With DFT (PBEsol), we obtain for HfSi2C3 (space group P3m1) (at 6 GPa) a cell volume per atom of 12 Å3/atom.

Calculations on Ru3Si (space group Fm-3m) with r²SCAN+rVV10 yield a cell volume per atom of 13 Å3/atom.